Simulation summary

PET-MAD, by heating in classical dynamics predicts that orthorhombic Sn₂OIF (Cccm) (temperature: 400) has a temperature of the first symmetry change of the time-averaged structure in molecular dynamics with a universal interatomic potential of 112 K.